{"compound": "gaseous CClI", "system": "name: chloroiodomethylene", "method": "binary-encounter-Bethe (BEB) theory on Hartree-Fock orbitals with an ωB97M-V threshold", "remark": "not checked against measurements", "total electron-impact ionization cross section at the peak [Å²]": 9.94, "peak position of the electron-impact ionization cross section [eV]": 63}